## clean monoclinic ZrO2(-111) surface, I atom (in I3Ti; bonded to Ti, and to 2 Zr of the surface) of reacted TiI4 (split into I3Ti (on O and Zr) and I (on Zr)), 0.75 nm⁻² coverage
HSE06 ΔSCF on r²SCAN+rVV10 geometries results
remark: its lab check passed, but had no case like this; other products may be lower
I 3d5/2 binding energy (referenced to the vacuum level of the adsorbate-free surface, calibrated to one measured line): 624.62 eV